[r2SCAN-D4//PBE0-D3(BJ)] gas-phase reaction TaCl4I → TaCl3I + Cl: BDE_298 = 358.8 kJ/mol
[PBE0-D3(BJ)] gas-phase reaction SbMe2(NHMe) → SbMe2 + NHMe (remark: not checked against measurements): BDE_298 = 235.8 kJ/mol, entropy change of the reaction at 298 K and 1 bar = 172 J/(mol K)
[PBE0-D3(BJ)] gas-phase reaction SiMe(OMe)3 → Si(OMe)3 + Me: BDE_298 = 393.2 kJ/mol, entropy change of the reaction at 298 K and 1 bar = 158 J/(mol K)
[r2SCAN-D4//PBE0-D3(BJ)] the gas-phase reaction Hf(NMe2)4(NH3) → Hf(NMe2)4 + NH3 (remark: not checked against measurements): BDE_298 = 40.9 kJ/mol
[ωB97M-V//PBE0-D3(BJ)] gas-phase reaction MnCp(CO)2(py) → MnCp(CO)(py) + CO, py: pyridine (remark: this method missed its lab check; unsure, as CCSD(T) disagrees; a ground state's spin is unsure): BDE_298 = 143.1 kJ/mol, reaction free energy at 298 K and 1 bar = 88 kJ/mol, reaction free energy at 500 K and 1 bar = 51 kJ/mol, reaction free energy at 700 K and 1 bar = 13 kJ/mol
[CCSD(T)//PBE0-D3(BJ)] gas-phase reaction Rh(EtCp)(cod) → Rh(cod) + EtCp, cod: 1,5-cyclooctadiene (remark: not checked against measurements): BDE_298 = 417.2 kJ/mol
[PBE0-D3(BJ)] the gas-phase reaction LaCp2(CF3) → LaCp2 + CF3 (remark: not checked against measurements): BDE_298 = 312.6 kJ/mol, entropy change of the reaction at 298 K and 1 bar = 153 J/(mol K)
[ωB97M(2)//PBE0-D3(BJ)] gas-phase reaction AlMe2(NEt2) → AlMe2 + NEt2 (remark: not checked against measurements): BDE_298 = 399.2 kJ/mol
[r2SCAN-D4//PBE0-D3(BJ)] gas-phase reaction MgCp(NH2) → MgCp + NH2 (remark: not checked against measurements): BDE_298 = 327.1 kJ/mol
[r2SCAN-D4//PBE0-D3(BJ)] the gas-phase reaction AlH2(CF3) → AlH2 + CF3 (remark: not checked against measurements): BDE_298 = 301.6 kJ/mol
[r2SCAN-D4//PBE0-D3(BJ)] the gas-phase reaction ZnMe(NEtMe) → ZnMe + NEtMe (remark: not checked against measurements): BDE_298 = 273.9 kJ/mol
[ωB97M-V//PBE0-D3(BJ)] gas-phase reaction Cu(hfac)2(NMe3) → Cu(hfac)2 + NMe3, hfac: hexafluoroacetylacetonato (remark: this method missed its lab check): BDE_298 = 82.5 kJ/mol, reaction free energy at 298 K and 1 bar = 34 kJ/mol, reaction free energy at 500 K and 1 bar = 0.0 kJ/mol, reaction free energy at 700 K and 1 bar = -33 kJ/mol
[ωB97M-V//PBE0-D3(BJ)] gas-phase reaction MgEt2 → MgEt + Et (remark: not checked against measurements): BDE_298 = 236.0 kJ/mol, reaction free energy at 298 K and 1 bar = 185 kJ/mol, reaction free energy at 500 K and 1 bar = 149 kJ/mol, reaction free energy at 700 K and 1 bar = 113 kJ/mol
[ωB97M-V//PBE0-D3(BJ)] gas-phase reaction TaCl5(NHMe2) → TaCl5 + HNMe2 (remark: not checked against measurements): BDE_298 = 129.2 kJ/mol, reaction free energy at 298 K and 1 bar = 78 kJ/mol, reaction free energy at 500 K and 1 bar = 42 kJ/mol, reaction free energy at 700 K and 1 bar = 8 kJ/mol
[CCSD(T)//PBE0-D3(BJ)] gas-phase reaction AuCl(SMe2) → AuCl + Me2S: BDE_298 = 213.0 kJ/mol
[PBE0-D3(BJ)] gas-phase reaction AlH3(AsH3) → AlH3 + AsH3 (remark: this method missed its lab check): BDE_298 = 53.9 kJ/mol, entropy change of the reaction at 298 K and 1 bar = 120 J/(mol K)
[ωB97M-V//PBE0-D3(BJ)] gas-phase reaction AlMe2(StBu) → AlMe2 + StBu (remark: not checked against measurements): BDE_298 = 394.2 kJ/mol, reaction free energy at 298 K and 1 bar = 343 kJ/mol, reaction free energy at 500 K and 1 bar = 306 kJ/mol, reaction free energy at 700 K and 1 bar = 269 kJ/mol
[r2SCAN-D4//PBE0-D3(BJ)] gas-phase reaction AlCl2(OH) → AlCl(OH) + Cl (remark: not checked against measurements): BDE_298 = 480.0 kJ/mol
[CCSD(T)//PBE0-D3(BJ)] the gas-phase reaction BiCl2 → BiCl + Cl (remark: not checked against measurements; spin-orbit coupling is treated only roughly): BDE_298 = 248.2 kJ/mol
[ωB97M(2)//PBE0-D3(BJ)] gas-phase reaction RhCp(CO)(PMe3) → RhCp(CO) + PMe3 (remark: not checked against measurements; a ground state's spin is unsure): BDE_298 = 267.9 kJ/mol
[ωB97M(2)//PBE0-D3(BJ)] gas-phase reaction MoF5Cl → MoF5 + Cl: BDE_298 = 204.2 kJ/mol
[r2SCAN-D4//PBE0-D3(BJ)] gas-phase reaction TaMe → Ta + Me (remark: spin-orbit coupling is treated only roughly): BDE_298 = 220.0 kJ/mol
[ωB97M(2)//PBE0-D3(BJ)] gas-phase reaction Ir(Me-amd)(chd) → Ir(Me-amd) + chd, Me-amd: N,N'-dimethylacetamidinato, chd: 1,3-cyclohexadiene (remark: not checked against measurements): BDE_298 = 437.8 kJ/mol
[CCSD(T)//PBE0-D3(BJ)] the gas-phase reaction SiH2Me2 → SiHMe2 + H: BDE_298 = 391.6 kJ/mol
[ωB97M-V//PBE0-D3(BJ)] gas-phase reaction Sc(thd)3 → Sc(thd)2 + thd, thd: 2,2,6,6-tetramethyl-3,5-heptanedionato (remark: not checked against measurements; the functionals disagree widely): BDE_298 = 528.3 kJ/mol, reaction free energy at 298 K and 1 bar = 461 kJ/mol, reaction free energy at 500 K and 1 bar = 411 kJ/mol, reaction free energy at 700 K and 1 bar = 362 kJ/mol
[PBE0-D3(BJ)] gas-phase reaction SnMe3Br → SnMe3 + Br: BDE_298 = 357.9 kJ/mol, entropy change of the reaction at 298 K and 1 bar = 133 J/(mol K)
[ωB97M(2)//PBE0-D3(BJ)] gas-phase reaction Ge(allyl)2 → Ge(allyl) + allyl (remark: not checked against measurements): BDE_298 = 210.6 kJ/mol
[r2SCAN-D4//PBE0-D3(BJ)] gas-phase reaction SnCl4(py) → SnCl4 + pyridine, py: pyridine (remark: not checked against measurements): BDE_298 = 66.9 kJ/mol
[PBE0-D3(BJ)] gas-phase reaction SbH2F → SbH2 + F: BDE_298 = 412.4 kJ/mol, entropy change of the reaction at 298 K and 1 bar = 126 J/(mol K)
[ωB97M(2)//PBE0-D3(BJ)] the gas-phase reaction ZrCp2(NEtMe)2 → ZrCp2(NEtMe) + NEtMe (remark: not checked against measurements): BDE_298 = 297.8 kJ/mol
[ωB97M-V//PBE0-D3(BJ)] gas-phase reaction Ru(iPr-amd)2 → Ru(iPr-amd) + iPr-amd, iPr-amd: N,N'-diisopropylacetamidinato (remark: not checked against measurements; a ground state's spin is unsure): BDE_298 = 426.0 kJ/mol, reaction free energy at 298 K and 1 bar = 353 kJ/mol, reaction free energy at 500 K and 1 bar = 303 kJ/mol, reaction free energy at 700 K and 1 bar = 254 kJ/mol
[r2SCAN-D4//PBE0-D3(BJ)] gas-phase reaction Nb(SiH3)F4 → NbF4 + SiH3 (remark: not checked against measurements): BDE_298 = 176.1 kJ/mol